Simulation summary

PW91 run on In₅As₄Sb (I-4), neutral native As interstitial (Asᵢ), relative to the pure elements, supercell of 30 atoms (remark: doubtful: it includes the strain energy of another functional's geometry) finished: formation energy = 2.41 eV
DFT (PBEsol) run on Ga₂InN₃ (P3m1), Mn at the Ga position (MnGa) (site 3 of 4), 1-in-12 replacement (remark: doubtful: the moment doesn't fit the electron count, so bands are partly filled on this k-mesh) finished: net μ_spin per cell = 3.873 μB, maximum local spin moment = 3.392 μB
DFT (PBEsol) run on TiZrSi₂ (Pmn2₁), Ta at the Ti position (TaTi), with 12.5% tantalum finished: average DOS within approximately ±0.4 eV of the Fermi level = 0.364 states/eV per atom
PBE+D3(BJ) run on HgK₂O₂(100) surface (I4/mmm), 5.8-Å-thick slab (remark: doubtful: it includes the strain energy of another functional's geometry) finished: surface energy per unit area = 0.67 J/m^2